We ran PET-OMat-S (machine-learned potential) on Hf2Zr3CN4 in I4mm, tetragonal (uniaxially strained by +2% along [110], zero transverse strain) and found that its ΔE vs. the undeformed cell is 6.806 meV atom⁻¹ and its tension-positive uniaxial stress is 8.658 GPa.
We ran PET-OMat-S (machine-learned potential) on FeRuCo2Ni2 in Pm, monoclinic (+1% strain applied along the [010] axis) and found that its ΔE vs. the undeformed cell is 0.739 meV atom⁻¹ and its tension-positive uniaxial stress is 2.049 GPa.
We ran PET-OMAD-S (machine-learned potential) on PbFCl-type ZrOS (uniaxially strained by -3% along [110], zero transverse strain) and found that its ΔE vs. the undeformed cell is 12.52 meV atom⁻¹ and its tension-positive uniaxial stress is -10.50 GPa.
We ran DFT-PBEsol on a 2D form of Bi4SeTe5 (+3.6% in-plane uniaxial strain perpendicular to the shortest lattice vector, other dimensions fixed) and found that its ΔE vs. the undeformed cell is 7.149 meV atom⁻¹ and its in-plane uniaxial stress (+ tensile, − compressive) is 1.975 N/m.
When ZrVC2 in R-3m, rhombohedral (-1.2% strain applied along the [11-20] axis) is calculated with PET-OMAD-S (machine-learned potential), the ΔE vs. the undeformed cell is 1.884 meV atom⁻¹ and the tension-positive uniaxial stress is -4.806 GPa.
We ran SevenNet-l3i5 (machine-learned potential) on a 2D form of NiV2O6 (in-plane strain: +1.5%, biaxial) and found that its ΔE vs. the undeformed cell is 1.798 meV atom⁻¹ and its mean in-plane stress (σxx + σyy)/2 (negative in compression) is 1.110 N/m.
We ran MACE-MPA-0 (machine-learned potential) on Sc2CO in R-3m (+1.6% biaxial strain in the (0001) plane, other dimensions held) and found that its ΔE vs. the undeformed cell is 9.079 meV atom⁻¹ and its mean in-plane stress (negative in compression) is 7.243 GPa.
We ran DFT-PBE on Pb2TiSnO6 in Pmm2, orthorhombic (ε_biax = +1% in the (001) plane) and found that its ΔE vs. the undeformed cell is 1.345 meV atom⁻¹ and its mean in-plane stress (negative in compression) is 1.703 GPa.